Calculated properties

We ran r²SCAN on r²SCAN+rVV10 geometries on a surface W atom (bonded to H and 10 W; level with the adsorbate-free surface's top heavy atom; one of 2 alike) beside reacted Mo(NMe2)4 (split into C8H22MoN4 (on W) and 2 × H (on W)) on bare W(110) (coverage 0.88 per nm²) (remark: other products may be lower) and found that its ground-state partial charge on W from Bader analysis is 0.13 e and its W Bader charge (core-hole state, incl. hole charge) is -0.46 e.